Computed values

When Sr16Ca8Ti23TeO72 [No. 1] is calculated with r²SCAN, the ΔH_f is -3.4 eV/atom.
We ran r²SCAN on Cu3Al2 [No. 139] and found that its net spin moment is 0.0 μB/atom.
When K3Na2In4I9 [No. 139] is calculated with r2SCAN+rVV10, the K_0 is 16 GPa.
We ran r2SCAN+rVV10 on LaAlN2(110) surface [No. 129] and found that its surface energy σ is 1.4 J/m^2.
We ran HSE06 on NiTeO3 (nickel tellurite) [No. 62] and found that its computed electronic band gap is 3.8 eV.
We ran PBE0 on BaSrYAlO5 [Ima2] and found that its ΔH_f is -3.2 eV/atom.
When Cu2AlBS4 [No. 82] is calculated with a calculation of effective masses (r2SCAN on HSE06's structure, without spin-orbit coupling), the DOS effective mass of electrons m_de is 0.48 m_e, the m*_DOS,h is 2.35 m_e, the average hole effective mass is 1.73 m_e, the minimum CB to CB+1 separation ΔE_min around the CBM is 0.65 eV, the electron effective mass in the lightest direction is 0.41 m_e and the heaviest principal electron mass is 0.71 m_e.
We ran r²SCAN on Ti3C2N(001) surface [No. 129] (slab: large) and found that its energy of hydrogen adsorption with the regularized-restored SCAN (r²SCAN) functional is 0.59 eV.
We ran r²SCAN on neutral V_Ge in ZnIn2GeN4 [No. 121] and found that its M_tot(with vacancy) − M_tot(pristine) is 0.00 μB.
When Y6TiV5O24 [No. 119] is calculated with r2SCAN+U (remark: the magnetic order is undecided), the net spin moment is 0.0 μB/atom.
When NbAlB [No. 63] is calculated with r²SCAN, the G-modulus is 133 GPa and the modulus of elasticity in tension is 324 GPa.
When Ti3O2 [No. 166] is calculated with r²SCAN, the mass density is 5.20 g/cm^3, the energy of cohesion is 6.13 eV/atom and the Fermi-level density of states is 0.523 per eV per atom.
We ran r2SCAN+rVV10 on Os2TiSi [No. 225] and found that its G-modulus is 160 GPa and its modulus of elasticity in tension is 410 GPa.
We ran r2SCAN+U on BaCo2(AsO4)2 [R-3] and found that its K_0 is 67 GPa.
We ran HSE06 on In6Al6SbAs11 [P2221] and found that its computed electronic band gap is 1.1 eV.
When KZnAs [No. 194] is calculated with r²SCAN, the mass density is 3.79 g/cm^3, the energy relative to the most stable decomposition products is -103 meV/atom and the energy of cohesion is 2.34 eV/atom.
When Na2ScRhSi4O12 [No. 13] is calculated with r²SCAN, the computed electronic band gap is 2.5 eV.
We ran r2SCAN+rVV10 on MoZn4In8Sn3Sb15O [No. 6] and found that its ΔH_f is -0.1 eV/atom.
When TiNiPt2 [No. 123] is calculated with r²SCAN, the K_0 is 243 GPa.
When the (023) surface of WO2 (tungsten dioxide) [No. 4] is calculated with r2SCAN+U (remark: may be polar), the surface energy σ is 1.8 J/m^2.
When TiNbMoN3 [No. 146] is calculated with r²SCAN, the ΔH_f is -1.3 eV/atom.
We ran GGA-PBEsol on ZrGe (zirconium monogermanide) [No. 225] and found that its G-modulus is 48 GPa and its modulus of elasticity in tension is 127 GPa.
We ran r²SCAN on H_i in MnBe2P2 [No. 115] and found that its binding energy E_b of one inserted H atom is -1.01 eV, its ΔV on adding one H atom is -0.1 Å3 and its total magnetic moment of the cell with one extra H atom relative to the pristine cell is 1 μB.
When Ca5Ni4V6O24 [No. 98] is calculated with HSE06, the ΔH_f is -2.6 eV/atom.